First-principles data

Crystal, Symmetry, System, Theory, Remark, Surface formation energy [J/m^2]
HgK2Te2, "C2/m, #12", "(010) slab, film 10.6 angstroms in thickness", DFT-LDA, doubtful: it includes the strain energy of another functional's geometry, 0.16
In2PdZr, "Cmcm, #63", "(110) slab, film 8.1 angstroms in thickness", HSE, doubtful: it includes the strain energy of another functional's geometry, 1.50
Sc3SiTe2, "C2/m, #12", "(010) slab, film 12.0 angstroms in thickness", r²SCAN, -, 1.42
rock-salt ThC, Fm-3m, "(001) surface, 10.6 Å film", PET-OMat-S (machine-learned potential), -, 0.74
IrPdSnZn, "I-4m2, #119", "(100) slab, film 8.3 angstroms in thickness", GGA-PBEsol, -, 1.36
Pt3W, "Pmmn, #59", "(100) slab, film 9.1 angstroms in thickness", r²SCAN, -, 2.08
NaLi2CrO4, I-42m, "(100) surface, 10.0 Å film", WC, doubtful: it includes the strain energy of another functional's geometry, 0.69
CuSScSe, "C2/m, #12", "(100) slab, film 6.2 angstroms in thickness", HSE, -, 0.30
CoIr2Pt, "P4mm, #99", "(110) slab, film 7.6 angstroms in thickness", vdW-DF-C09, doubtful: it includes the strain energy of another functional's geometry, 3.53
InMgNiRh, "F-43m, #216", "(110) slab, film 4.4 angstroms in thickness", vdW-DF3-opt1, doubtful: it includes the strain energy of another functional's geometry, 1.38
FePt2Zr5, "Pbam, #55", "(010) slab, film 10.3 angstroms in thickness", HSE, doubtful: it includes the strain energy of another functional's geometry, 1.78
Ga3PtSn2Y3, "P-62m, #189", "(10-10) slab, film 6.3 angstroms in thickness", HSE, doubtful: it includes the strain energy of another functional's geometry, 0.85